First-principles data

Q: What does r2SCAN with semicore states give for an In atom (bonded to 5 O at 2.05 to 2.17 Å) in a-In–Ga–Zn–O with cation ratio In:Ga:Zn = 2:1:1 (defect-free, quenched sample 1) (remark: such values missed their lab check, which had only other elements; a learned potential made the glass)?
A: The indium-115 quadrupolar coupling C_Q is 273 MHz.

Q: What does r2SCAN+rVV10 give for Cl atom adsorbed on the amorphous SiO2 surface at 4.1 OH/nm² (coverage 0.69 per nm²) (remark: one small patch, and a learned potential made the glass; the surface is metastable, as it has a lower form)?
A: The distortion energy of the surface on adsorption is 0.27 eV, the interaction energy between the deformed adsorbate and the deformed surface is -0.79 eV, the non-local dispersion part of the adsorption energy is -0.08 eV, the change in zero-point energy upon adsorption is 0.02 eV and the maximum harmonic frequency of the adsorbate is 159 cm-1.

Q: What does r2SCAN+SOC give for La4Rh3 (I-43d) (r2SCAN structure)?
A: The ballistic-limit conductance per cross-sectional area, current crossing the (001) plane is 0.286 ×10¹⁵ S/m², the ballistic-limit conductance per cross-sectional area, current crossing the (110) plane is 0.287 ×10¹⁵ S/m² and the ballistic-limit conductance per cross-sectional area, current crossing the (111) plane is 0.282 ×10¹⁵ S/m².

Q: What does harmonic transition-state theory on rev-vdW-DF2 give for SiF2CH3* → CH3* + SiF2* on Si-terminated IrSi(011) (b < a < c) (remark: this method missed its lab check on barriers)?
A: The log10 kf(200 °C) in s⁻¹ is 6.1, the log10 kf(300 °C) in s⁻¹ is 7.3, the log10 kf(400 °C) in s⁻¹ is 8.1 and the log₁₀(k_−1/s⁻¹), reverse step, per site with θ = 1 for each reacting adsorbate, T = 300 °C is 2.1.

Task: estimate the CCSD(T)//ωB97X-D3(BJ) result for the gas-phase abstraction TaBr5 + SiCl3 → TaBr4 + SiBrCl3 (remark: the same calculation in ωB97M-V missed its lab check on transition metals' reaction enthalpies; strong spin-orbit coupling is left out).
Answer: ΔH_rxn at 298 K -111.7 kJ mol⁻¹

Task: estimate the DD-r2SCAN result for Sb on Si's site in Si2N2O (Cmc21) (in its lowest form at each charge) (remark: not checked against measurements).
Answer: E(0/+) - E_VBM 4.11 eV, d(ET − EV)/dp, +1/0 level 25 meV/GPa and linear pressure coefficient of E_CBM − ε(+1/0) 38 meV/GPa

Q: What does HSE06 on r2SCAN geometries give for a Zn atom (bonded to 4 O; 3.65 Å from the defect) at interstitial H (charge -1; as H on metal; nearest metals Zn at 1.7 Å, Zn at 1.7 Å, In at 2.8 Å, Ga at 3.0 Å and Zn at 3.4 Å) in a-In–Ga–Zn–O with cation ratio In:Ga:Zn = 1:1:4 (remark: such values missed their lab check; a learned potential made the glass; usually not the lowest form at this charge; the sign means little, as η is near 1)?
A: The ⁶⁷Zn C_Q is -16.8 MHz.

Task: estimate the PBEsol + Landauer transport result for the Σ73 (1 1 12)[1-10] symmetric tilt grain boundary in bcc Mo (remark: the same calculation in r2SCAN missed its lab check; may depend on the cell's size).
Answer: areal resistance 0.491 fΩ m², R̄ 38.5 % and Landauer conductance divided by cross-sectional area 0.7839 ×10¹⁵ S/m²